Simulation summary

## (10-10)-oriented Sn16Au4Pd11Os surface (space group #164)
the study of adsorption in HSE06 (starting from r²SCAN's structures) results
ΔE_H* (HSE06): -0.70 eV
ΔE_S* (HSE06): -0.93 eV
hydrogen adsorption energy minus sulfur adsorption energy with the HSE06 hybrid functional: 0.23 eV

## (100)-oriented Cu7S4 surface (space group #215)
the study of adsorption in HSE06 (starting from r²SCAN's structures) results
ΔE_H* (HSE06): -0.55 eV

## (001)-oriented VBa2S4 surface (space group #62), slab: large
the study of adsorption in HSE06 (starting from r²SCAN's structures) results
ΔE_H* (HSE06): -0.13 eV

## HoGa2 (holmium digallide) (space group #191), (10-11) face
the study of adsorption in HSE06 (starting from r²SCAN's structures) results
ΔE_H* (HSE06): -0.50 eV

## (001)-oriented Au3Cu5Te surface (space group #129)
the study of adsorption in HSE06 (starting from r²SCAN's structures) results
ΔE_H* (HSE06): 0.82 eV
CO adsorption energy (HSE06): -0.58 eV
HSE06 adsorption energy difference E_ads(H) − E_ads(CO): 1.40 eV

## Hf10TaNbSi20As4 (space group P-1), (100) surface
the study of adsorption in HSE06 (starting from r²SCAN's structures) results
ΔE_H* (HSE06): -0.20 eV
OH adsorption energy (HSE06): 0.46 eV
HSE06 adsorption energy difference E_ads(H) − E_ads(OH): -0.66 eV

## (010)-oriented AlCuSi2P4 surface (space group #7), slab: large
the study of adsorption in HSE06 (starting from r²SCAN's structures) results
ΔE_H* (HSE06): -0.41 eV

## (100)-oriented CuRb2As surface (space group #63), slab: large
the study of adsorption in HSE06 (starting from r²SCAN+rVV10's structures) results
remark: at this coverage
ΔE_H* (HSE06): 0.47 eV

## PdPbSn (space group Cmce), (100) surface
the study of adsorption in HSE06 (starting from r²SCAN's structures) results
ΔE_H* (HSE06): 0.32 eV
CO adsorption energy (HSE06): -0.86 eV
HSE06 adsorption energy difference E_ads(H) − E_ads(CO): 1.17 eV

## (001)-oriented ZnNb6C3Sb2 surface (space group #63)
the study of adsorption in HSE06 (starting from r²SCAN's structures) results
ΔE_H* (HSE06): -1.05 eV

## (201)-oriented Ni3O4 surface (space group #65)
the study of adsorption in HSE06 (starting from r²SCAN's structures) results
ΔE_H* (HSE06): -2.16 eV

## (0001)-oriented SnPd4 surface (space group #166)
the study of adsorption in HSE06 (starting from r²SCAN's structures) results
ΔE_H* (HSE06): -0.56 eV
ΔE_S* (HSE06): -0.38 eV
hydrogen adsorption energy minus sulfur adsorption energy with the HSE06 hybrid functional: -0.18 eV

## (100)-oriented Al18Zn7Mo9MgGe surface (space group #1)
the study of adsorption in HSE06 (starting from r²SCAN's structures) results
remark: on one of two sides that nearly tie
ΔE_H* (HSE06): -0.58 eV
hydrogen adsorption energy minus nitrogen adsorption energy with the HSE06 hybrid functional: 0.79 eV

## CuInGeSe4 (space group I-4), (100) surface
the study of adsorption in HSE06 (starting from r²SCAN+rVV10's structures) results
ΔE_H* (HSE06): 0.55 eV

## (11-20)-oriented Ga3CuNi surface (space group #156)
the study of adsorption in HSE06 (starting from r²SCAN's structures) results
ΔE_H* (HSE06): -0.17 eV

## ZnMoTeO6 (space group P21212), (001) surface
the study of adsorption in HSE06 (starting from r²SCAN+rVV10's structures) results
ΔE_H* (HSE06): -0.04 eV